Relaxed structures from a DFT study of the reaction SiH3CH3* → SiH2CH3* + H* on Si-terminated NbSi2(10-12) precovered with 16.3 F per nm²

They can include metastable forms and reference structures, such as a clean host or a free molecule. Learned potentials proposed many of the starting structures, and made any amorphous part.

A slab (F25Nb27Si60), relaxed in rev-vdW-DF2 with the first 45 atoms held:
112
Lattice="14.3393 0 0 -4.658 10.7008 0 0 0 25" pbc="T T F"
Si 10.837 1.617 6
Si 6.56 2.243 6.037
Si -0.275 5.184 6
Si 9.787 5.81 6.037
Si 2.952 8.751 6
Si -1.325 9.377 6.037
Si 13.782 0.504 6.487
Si 2.67 4.071 6.487
Si 5.897 7.638 6.487
Nb 8.364 0.541 6.881
Si 4.105 1.081 6.863
Nb 11.592 4.108 6.881
Si 7.332 4.648 6.863
Nb 0.479 7.674 6.881
Si 10.559 8.215 6.863
Nb 0.284 2.986 7.313
Nb 3.511 6.553 7.313
Nb 6.738 10.12 7.313
Nb 1.702 0.082 7.744
Nb 4.929 3.648 7.744
Nb 8.156 7.215 7.744
Si 9.119 3.031 7.763
Si -1.993 6.598 7.763
Si 1.234 10.165 7.763
Si 12.238 1.901 8.138
Si 1.126 5.468 8.138
Si 4.353 9.035 8.138
Si 6.803 2.023 8.588
Si 2.526 2.649 8.626
Si 10.03 5.59 8.588
Si 5.753 6.216 8.626
Si -1.082 9.157 8.588
Si 8.981 9.783 8.626
Si 9.748 0.911 9.076
Si -1.364 4.478 9.076
Si 1.863 8.045 9.076
Nb 4.331 0.947 9.47
Si 0.071 1.487 9.451
Nb 7.558 4.514 9.47
Si 3.298 5.054 9.451
Nb 10.785 8.081 9.47
Si 6.525 8.621 9.451
Nb 10.589 3.393 9.901
Nb -0.523 6.96 9.901
Nb 2.704 10.526 9.901
Nb 11.991 0.51 10.338
Nb 0.869 4.041 10.291
Si 8.316 6.993 10.331
Si 5.107 3.406 10.359
Nb 4.099 7.623 10.396
Si -2.749 10.55 10.409
Si 11.439 5.859 10.699
Si 8.18 2.307 10.769
Si 0.292 9.408 10.79
Si 1.671 6.543 11.11
Si 9.277 9.588 11.113
Si 12.865 3.073 11.18
Si 6.014 6.037 11.222
Si 2.802 2.404 11.271
Si 4.936 10.173 11.255
Si 8.936 4.906 11.597
Si 5.751 1.335 11.699
Si -2.095 8.428 11.691
Nb 0.338 1.3 12.023
Nb 3.552 4.939 11.983
Nb 6.855 8.565 12.006
Si 10.262 1.918 12.065
Si -0.819 5.498 12.095
Si 2.366 9.268 12.089
Nb 9.873 7.366 12.348
Nb 6.704 3.827 12.455
Nb 3.513 0.209 12.564
Si 1.191 4.082 12.758
Nb 11.166 4.494 12.909
Si 7.962 10.684 12.925
Nb 8 0.827 12.969
Si 3.279 7.341 13.02
Nb 0.182 7.824 12.956
Si 12.289 2.224 13.397
F 4.608 3.796 13.593
F 7.813 7.278 13.553
F 0.697 2.811 13.747
Si 1.716 5.925 14.034
F 10.533 6.273 13.966
F 5.834 8.773 13.996
F 9.994 8.792 14.124
Si -3.881 10.42 14.079
Si 4.025 2.199 14.229
Si 7.094 5.783 14.189
F 3.637 7.885 14.519
F -2.317 10.074 14.539
Si 4.949 10.102 14.59
F 6.613 0.119 14.718
Si 8.1 3.266 14.651
F 9.662 3.867 14.658
Si 0.381 10.277 14.665
F 5.69 6.262 14.789
F -1.204 6.891 14.753
F 8.587 1.699 14.988
Si -1.691 5.288 14.972
F 0.745 8.66 14.963
F 10.902 0.271 15.073
F 2.85 2.795 15.14
F 5.284 2.251 15.248
F 8.088 5.918 15.443
F 0.198 0.248 15.476
F -0.323 4.625 15.504
F 2.166 5.675 15.552
F 4.397 9.688 16.03
F 7.528 3.54 16.116
F -0.172 10.591 16.132
F 11.747 5.412 16.281
